Simulation summary

## yttrium carbide (Y3C) [Immm, no. 71], (010)-oriented surface, 9.9 Å film
DFT-HSE06 results
electronic DOS in a window of about ±0.2 eV centered on the Fermi energy: 0.648 states/eV per atom

## ordered Ta3W0.5Mo0.5 [I4/mmm, no. 139]
SOGGA results
electronic DOS in a window of about ±0.2 eV centered on the Fermi energy: 1.100 states/eV per atom

## intermetallic ZrTiCoPd [P4mm, no. 99], (110)-oriented surface, 8.3 Å film
DFT-HSE06 results
electronic DOS in a window of about ±0.2 eV centered on the Fermi energy: 0.586 states/eV per atom

## intermetallic SrCa3Rh [P-1, no. 2], (001)-oriented surface, 7.0 Å film
r2SCAN+SOC results
electronic DOS in a window of about ±0.2 eV centered on the Fermi energy: 0.706 states/eV per atom

## intermetallic Ti3MoPt [Cmcm, no. 63], (001)-oriented surface, 4.4 Å film
DFT-r2SCAN results
electronic DOS in a window of about ±0.2 eV centered on the Fermi energy: 0.984 states/eV per atom

## intermetallic YScInAl [F-43m, no. 216], (110)-oriented surface, 10.0 Å film
r2SCAN+SOC results
electronic DOS in a window of about ±0.2 eV centered on the Fermi energy: 0.597 states/eV per atom

## Y6GeTe3Se2 [C2/m, no. 12], (010)-oriented surface, 18.6 Å film
DFT-PBEsol results
electronic DOS in a window of about ±0.2 eV centered on the Fermi energy: 0.506 states/eV per atom

## SrAu2Cu [R-3m], (10-10) surface, 7.7 Å film
DFT-HSE06 results
remark: doubtful
electronic DOS in a window of about ±0.2 eV centered on the Fermi energy: 0.259 states/eV per atom

## Hf4C2AsSe [P-6m2, no. 187], (11-20)-oriented surface, 5.1 Å film
v2-sregTM results
electronic DOS in a window of about ±0.2 eV centered on the Fermi energy: 0.617 states/eV per atom

## Fe5Al2 [R-3m], (0001) surface, 11.6 Å film
DFT-PBEsol results
electronic DOS in a window of about ±0.2 eV centered on the Fermi energy: 0.666 states/eV per atom
spin polarization ratio near the Fermi energy: -37.99 %
largest atomic spin magnetic moment: 2.563 Bohr magnetons

## calcium cobalt nickel silicide (CaCoNiSi2) [I-4m2, no. 119]
DFT-PBEsol results
electronic DOS in a window of about ±0.2 eV centered on the Fermi energy: 0.728 states/eV per atom
shear modulus (VRH average): 64.22 GPa
Hill Young's modulus EH: 163.2 GPa
elastic stiffness c11: 197.1 GPa
elastic stiffness c12: 58.85 GPa
elastic stiffness c13: 91.72 GPa

## intermetallic Ca3AgGa3Sn2 [P-62m, no. 189], (10-10)-oriented surface, 12.5 Å film
DFT-r2SCAN results
remark: doubtful
electronic DOS in a window of about ±0.2 eV centered on the Fermi energy: 0.374 states/eV per atom

## intermetallic Hf2TiGa2 [P4/mbm, no. 127]
DFT-r2SCAN results
electronic DOS in a window of about ±0.2 eV centered on the Fermi energy: 0.464 states/eV per atom
spin polarization ratio near the Fermi energy: 12.78 %
largest atomic spin magnetic moment: 1.189 Bohr magnetons

## intermetallic TiNbMoAl [P4mm, no. 99], (110)-oriented surface, 9.2 Å film
r2SCAN+D3(BJ)-ATM+SOC results
electronic DOS in a window of about ±0.2 eV centered on the Fermi energy: 0.778 states/eV per atom

## strontium palladium phosphide (SrPdP) [P6_3/mmc, no. 194], (11-20)-oriented surface, 10.2 Å film
DFT-r2SCAN results
electronic DOS in a window of about ±0.2 eV centered on the Fermi energy: 0.682 states/eV per atom

## intermetallic V4Ru3Co [P4/mmm, no. 123]
optPBE-vdW results
electronic DOS in a window of about ±0.2 eV centered on the Fermi energy: 1.380 states/eV per atom
spin polarization ratio near the Fermi energy: -8.26 %
largest atomic spin magnetic moment: 1.205 Bohr magnetons

## intermetallic HfCu2 [P6/mmm, no. 191], (10-11)-oriented surface, 20.1 Å film
DFT-HSE06 results
electronic DOS in a window of about ±0.2 eV centered on the Fermi energy: 0.445 states/eV per atom

## intermetallic LuNiAl2 [Cmcm, no. 63], (001)-oriented surface, 16.9 Å film
DFT-HSE06 results
electronic DOS in a window of about ±0.2 eV centered on the Fermi energy: 0.390 states/eV per atom

## intermetallic Ir4Pt5 [I4/mmm, no. 139], (100)-oriented surface, 16.5 Å film
DFT-PBEsol results
electronic DOS in a window of about ±0.2 eV centered on the Fermi energy: 1.550 states/eV per atom

## NaCl-type ThC, (001)-oriented surface, 10.6 Å film
rMS-RPBEl results
electronic DOS in a window of about ±0.2 eV centered on the Fermi energy: 0.333 states/eV per atom

## intermetallic Nb2Co2In [P4/mbm, no. 127], (101)-oriented surface, 8.4 Å film
HISS results
electronic DOS in a window of about ±0.2 eV centered on the Fermi energy: 0.305 states/eV per atom

## intermetallic Au3In2Sn [P2_1/m, no. 11], (010)-oriented surface, 5.8 Å film
DFT-PBEsol results
electronic DOS in a window of about ±0.2 eV centered on the Fermi energy: 0.377 states/eV per atom

## BaAsF [Cmcm, no. 63], (001)-oriented surface, 4.3 Å film
vdW-DF results
electronic DOS in a window of about ±0.2 eV centered on the Fermi energy: 1.025 states/eV per atom

## intermetallic Sc5CoGa4 [P4/mmm, no. 123], (110)-oriented surface, 9.1 Å film
DFT-r2SCAN results
electronic DOS in a window of about ±0.2 eV centered on the Fermi energy: 0.526 states/eV per atom
spin polarization ratio near the Fermi energy: -3.44 %
largest atomic spin magnetic moment: 1.524 Bohr magnetons